Task: estimate the PET-MAD-S 1.6+D3(BJ) (machine-learned potential) result for orthorhombic Cu2SiO3 in Cmc2_1 (under biaxial strain of -0.8% in the (100) plane).
Answer: V/N 12.4 Å^3/atom

Q: What does MS-PBEl give for monoclinic SnCaCu2Se3S in Cm?
A: The me* is 0.15 m0.

Task: estimate the PET-MAD-S 1.6+D3(BJ) (machine-learned potential) result for orthorhombic SnHfO4 in Cmmm.
Answer: V/N 12.3 Å^3/atom

Task: estimate the DFT-LDA result for YCuGe in P63mc.
Answer: formation energy -0.77 eV atom⁻¹

Q: What does r2SCAN meta-GGA give for LiIBr2 in P63/mmc?
A: The V/N is 31.5 Å^3/atom.

Task: estimate the HSE06 hybrid DFT result for orthorhombic CuNiRhHf in Pmmm ((001)-plane biaxial strain: +1.6%, cell clamped out of plane).
Answer: calculated bandgap 0.00 eV

Q: What does DFT (PBEsol) give for monoclinic ordered Ba1.5Sr0.5ZnPSb in Pm (in the Ba3SrZn2As2Sb2 lattice)?
A: The lowest optical phonon frequency at Γ (imaginary shown as negative) is 42.96 cm-1.

Q: What does r2SCAN meta-GGA give for rhombohedral Hf2SbS in R3m (remark: doubtful)?
A: The ρab (phonon-limited, 300 K) is 62.36 micro-ohm cm, the c-axis electron-phonon resistivity at 300 K is 56.87 micro-ohm cm, the total EPC strength λ is 1.159 and the electron mean free path at 300 K is 2.218 nm.